free pair of neutral sulfur and rhenium atoms, lowest electronic state found, relative to the separate atoms by scalar-relativistic PBE0 (remark: not checked against measurements; lacks spin-orbit coupling, which matters here) → pair potential V(r) at r = 1 Å 125.0 eV, pair potential V(r) at r = 1.1 Å 78.11 eV, pair potential V(r) at r = 1.2 Å 49.06 eV, pair potential V(r) at r = 1.3 Å 29.26 eV, pair potential V(r) at r = 1.4 Å 16.53 eV, pair potential V(r) at r = 1.5 Å 8.346 eV
free pair of neutral cadmium and bismuth atoms, lowest electronic state found, relative to the separate atoms by scalar-relativistic CCSD(T) (remark: not checked against measurements; lacks spin-orbit coupling, which matters here) → pair potential V(r) at r = 2 Å 5.134 eV, pair potential V(r) at r = 2.2 Å 2.199 eV, pair potential V(r) at r = 2.4 Å 0.997 eV, pair potential V(r) at r = 2.6 Å 0.369 eV, pair potential V(r) at r = 2.8 Å 0.065 eV